rhombohedral TaSeS (R3m) | r2SCAN+rVV10 | bulk modulus K: 50 GPa
rhombohedral BaPd2Ga (R-3m) | r²SCAN | bulk modulus K: 59 GPa
tetragonal Ba2CaAu3Sn4 (P-4m2) | r²SCAN | bulk modulus K: 54 GPa
orthorhombic Ba2SiO4 | r²SCAN | bulk modulus K: 80 GPa